dissociative attachment process e + SnBrI2 → I⁻ + SnBrI in the gas phase by r²SCAN-D4//ωB97X-D3(BJ) (remark: not checked against measurements) → thermochemical threshold energy at 0 K -1.89 eV
amorphous In-Ga-Zn-O (In:Ga:Zn = 1:3:6), Zn atom (bonded to 4 O at 1.87 to 2.14 Å), defect-free, melt-quenched sample 2 by HSE06 on r²SCAN geometries (remark: such values missed their lab check; a learned potential made the glass) → quadrupole coupling C_Q of ⁶⁷Zn -32.4 MHz
HfSb2 [P4/nmm], r2SCAN-relaxed structure by LAK + Boltzmann transport with a constant mean free path (remark: not checked against measurements) → transverse orbital magnetoresistance Δρ/ρ (averaged over three axes, with field times mean free path at 100 T nm) 1.8 %, transverse orbital magnetoresistance Δρ/ρ (averaged over three axes, with field times mean free path at 1000 T nm) 58 %, longitudinal orbital magnetoresistance Δρ/ρ (averaged over three axes, with field times mean free path at 100 T nm) 0.62 %, longitudinal orbital magnetoresistance Δρ/ρ (averaged over three axes, with field times mean free path at 1000 T nm) 8.8 %
Wulff shape of non-polar orthorhombic (Pbcn) ZrO2, with water at a chemical potential of -1.0 eV from a free molecule's energy at 0 K, built from the faces (001), (010), (011), (100), (101), (110), (111) by r²SCAN+rVV10 (remark: not checked against measurements; the Pbcn crystal isn't quite a minimum) → area share of the (011) faces 9 %
gas-phase dissociation GeH2⁺ (in loosely held pieces) → GeH⁺ + H by ωB97M-V//ωB97X-D3(BJ) (remark: not checked against measurements) → dissociation energy at 0 K 1.84 eV
amorphous InGaZnO4, O atom (bonded to 2 In and 1 Ga; 2.94 Å from the defect) at an O vacancy (charge 0; the missing O was bonded to 1 In and 3 Zn; nearest metals Zn at 1.6 Å, Zn at 1.8 Å, In at 1.9 Å, Zn at 2.5 Å and Ga at 3.3 Å) by r2SCAN (remark: such values missed their lab check; a learned potential made the glass) → quadrupole coupling C_Q of ¹⁷O 4.75 MHz, field-gradient asymmetry η 0.65
tetragonal SnO, sulfur-for-oxygen substitution (SO) by HSE06 (remark: this method missed its lab check) → only stable charge 0.00 e
an isolated pair of neutral Na and Ta atoms, lowest electronic state found, the interaction energy over the bare nuclei's repulsion by scalar-relativistic r²SCAN (remark: not checked against measurements) → screening function (0.25 Å apart) 0.166, screening function (0.3 Å apart) 0.127, screening function (0.35 Å apart) 0.0983, screening function (0.4 Å apart) 0.0776, screening function (0.45 Å apart) 0.0623, screening function (0.5 Å apart) 0.0503
perovskite SrTiO3 with 1 Zn for Ti and 2 Ta for Ti in 4 formula units, lowest arrangement found, stress-free, space group P1, pseudocubic axes a ≤ b ≤ c, single domain at 0 K and fixed strain by r²SCAN+rVV10 with PBEsol's Born charges and ε∞ (remark: this method missed its lab check; a very soft mode makes the permittivity uncertain along one axis; functionals disagree over twofold along one direction; functionals disagree on whether it's polar; the cell is polar, so this may be a frozen ferroelectric's response; omits the quantum motion that keeps real SrTiO3 non-polar) → mean static permittivity 720, static permittivity along a 1140, static permittivity along b 290, static permittivity along c 740
CH3NCH2 adsorbed on W(110) by RPBE//rev-vdW-DF2 (remark: the same calculation in rev-vdW-DF2 missed its lab check on binding energies) → harmonic free energy of adsorption at 10 Pa (200 °C) -0.46 eV, harmonic free energy of adsorption at 10 Pa (300 °C) -0.19 eV, harmonic free energy of adsorption at 10 Pa (400 °C) 0.09 eV
surface reaction CH3C_ads → CH3_ads + C_ads at the Al/Co-terminated (110) surface of CoAl by harmonic transition-state theory on optB88-vdW//rev-vdW-DF2 (remark: the same calculation in rev-vdW-DF2 missed its lab check on barriers; a lower minimum than the products' lies just after the saddle) → log10 of the backward rate constant in s⁻¹ (300 °C, per site at unit coverages) 5.0
individual Ir ad-atom on Ir(111) whose topmost layer has one in four atoms replaced by Pd by PBEsol (remark: the same calculation in r2SCAN+rVV10 missed its lab check on metal adatoms; the added element's arrangement is assumed) → adsorption energy from the free atom (negative if bound) -6.532 eV
dissociation of SiH3OC(CH3)(CHC(CH3)(O))* into acac* and SiH3* on Ru/Si-terminated RuSi(110) (CsCl structure), acac: acetylacetonate by r²SCAN+rVV10//rev-vdW-DF2 (remark: the same calculation in rev-vdW-DF2 missed its lab check; a lower, chelated state may have been missed; it probably has a faster way to split) → activation barrier from the adsorbed reactant 0.89 eV
amorphous gallium-zinc oxide (1:1 Ga:Zn), O atom (neighbours Ga at 1.82 Å (which has 3 O), Zn at 1.98 Å (4 O), Zn at 2.02 Å (5 O), Zn at 2.34 Å (5 O); 3.15 Å from the defect) at an O vacancy (charge +1; the missing O was bonded to 2 Ga and 1 Zn; nearest metals Ga at 1.8 Å, Zn at 2.2 Å, Ga at 2.9 Å, Zn at 2.9 Å and Ga at 3.2 Å) by r2SCAN (remark: a learned potential made the glass; this form is never the stable one in HSE06) → net s spin on the atom (in its PAW sphere) 0.005 electrons, net p spin on the atom (in its PAW sphere) 0.060 electrons
rock salt Al0.75Sc0.25N with compensating vacancies on 4.17% of the cation sites and compensating vacancies on 4.17% of the N sites, stress-free, one quasi-random Al34Sc12N46 cell by PBEsol (remark: the same calculation in r2SCAN+rVV10 missed its lab check) → energy relative to the wurtzite phase 23.8 meV per formula unit
amorphous In-Ga-Zn-O (In:Ga:Zn = 3:2:1), O atom (bonded to 4 In; 2.64 Å from the defect) at an O vacancy holding two H (charge 0; as two H on metals; the missing O was bonded to 2 In and 1 Zn; nearest metals In at 2.0 Å, Zn at 2.3 Å, In at 2.4 Å, Ga at 2.8 Å and Ga at 3.4 Å) by LAK on r²SCAN geometries (remark: such values missed their lab check; a learned potential made the glass) → quadrupole coupling C_Q of ¹⁷O 2.81 MHz